First-principles data

TaN (WC prototype), (10-12) twin boundary, F interstitial, one solute atom per 0.69 nm²
functional: DFT (r2SCAN)
remark: not checked against measurements
segregation energy from an interstitial site in bulk TaN (negative if bound) (most stable site): -3.39 eV